Formula & System & Functional & Remark & Result \\
\hline
ZrO₂ on Si(001) with an interfacial SiO₂ layer & model's 3 O atoms bonded to two Zr and one Si in the amorphous SiO2 on the channel's upper face in a stack & PBEsol on HSE06 geometries & atoms' shifts narrowly missed their lab check; one small model of the interface & mean initial-state O 1s binding energy relative to its average within the amorphous SiO₂ film on the top face of the channel 0.01 eV; minimum initial-state ΔBE(O 1s) vs. the interior average of the amorphous SiO₂ on top of the channel -0.14 eV; max ΔBE_initial(O 1s) vs. the interior average of a-SiO₂ on the upper channel surface 0.24 eV \\
a-InGaZnO₄ model prepared by cooling at 270 K/ps & 12 O atoms (those within 4 Å of the defect) at an O vacancy (charge +2; the missing O was bonded to 1 Ga and 2 Zn; nearest metals Zn at 2.2 Å, Zn at 2.4 Å, Ga at 2.5 Å, Ga at 2.7 Å and Ga at 2.7 Å) & r2SCAN meta-GGA & not checked against measurements; a learned potential made the glass; includes a lasting rearrangement of the glass; without the cell's charged background, about 0.2 eV higher per unit of positive charge & average defect-induced change in the initial-state O 1s binding energy of the same atoms 0.28 eV \\
In-Ga-Zn oxide (amorphous, 1:2:1 metal atomic ratio) & 12 O atoms (those within 4 Å of the defect) at an O vacancy (charge 0; the missing O was bonded to 1 In, 2 Ga and 1 Zn; nearest metals In at 1.4 Å, Ga at 1.8 Å, Zn at 2.5 Å, Ga at 2.5 Å and Ga at 3.5 Å) & r2SCAN meta-GGA & not checked against measurements; a learned potential made the glass & average defect-induced change in the initial-state O 1s binding energy of the same atoms 0.14 eV \\
In-Ga-Zn oxide (amorphous, 2:2:1 metal atomic ratio) & 8 non-hydroxyl O atoms (those within 4 Å of the defect) at interstitial H (charge -1; as a hydroxyl; nearest metals Ga at 2.3 Å, In at 2.4 Å, In at 2.4 Å, Zn at 2.5 Å and Ga at 2.5 Å) & r2SCAN meta-GGA & not checked against measurements; a learned potential made the glass; it may ionize in a larger cell; metals trap two of the electrons, and in HSE06 such forms are almost never as stable as charge +1; without the cell's charged background, about 0.2 eV higher per unit of positive charge & average defect-induced change in the initial-state O 1s binding energy of the same atoms 0.05 eV \\
amorphous HfO2 on amorphous InGaZn4O7 & model's 5 O atoms bonded to three Zn and one Hf in the amorphous InGaZn4O7 in a stack & PBEsol on HSE06 geometries & atoms' shifts narrowly missed their lab check; one small model of the interface & average O 1s binding-energy shift in the initial-state approximation, referenced to the mean of the oxygen atoms inside the amorphous InGaZn₄O₇ -0.24 eV; minimum O 1s binding-energy shift in the initial-state approximation, referenced to the mean line inside the amorphous InGaZn₄O₇ layer -0.66 eV; highest O 1s core-level BE shift excluding final-state effects, referenced to the mean line inside the amorphous InGaZn₄O₇ 0.05 eV \\
amorphous InZnO_x (In/Zn = 2/1) & 20 O atoms (those within 4 Å of the defect) at an O vacancy holding one H (charge -1; as H on metal; the missing O was bonded to 3 In and 1 Zn; nearest metals Zn at 1.8 Å, In at 1.8 Å, In at 2.2 Å, Zn at 2.9 Å and In at 3.2 Å) & r2SCAN meta-GGA & not checked against measurements; a learned potential made the glass; it may ionize in a larger cell; metals trap two of the electrons, and in HSE06 such forms are almost never as stable as charge +1; without the cell's charged background, about 0.2 eV higher per unit of positive charge & average defect-induced change in the initial-state O 1s binding energy of the same atoms 0.01 eV \\
In-Ga-Zn oxide (amorphous, 5:1:3 metal atomic ratio) & 12 O atoms (those within 4 Å of the defect) at an O vacancy holding one H (charge +1; as H on metal; the missing O was bonded to 2 In and 1 Zn; nearest metals In at 2.1 Å, In at 2.1 Å, Zn at 2.2 Å, In at 3.2 Å and Zn at 3.2 Å) & r2SCAN meta-GGA & not checked against measurements; a learned potential made the glass; without the cell's charged background, about 0.2 eV higher per unit of positive charge & average defect-induced change in the initial-state O 1s binding energy of the same atoms 0.07 eV \\
amorphous InGaO_x (In/Ga = 1/1) & 13 non-hydroxyl O atoms (those within 4 Å of the defect) at interstitial H (charge -1; as a hydroxyl; nearest metals In at 2.6 Å, In at 2.7 Å, Ga at 2.8 Å, In at 2.8 Å and In at 3.0 Å) & r2SCAN meta-GGA & not checked against measurements; a learned potential made the glass; the structure isn't a minimum in HSE06; metals trap two of the electrons, and in HSE06 such forms are almost never as stable as charge +1; includes a lasting rearrangement of the glass; without the cell's charged background, about 0.2 eV higher per unit of positive charge & average defect-induced change in the initial-state O 1s binding energy of the same atoms -0.01 eV \\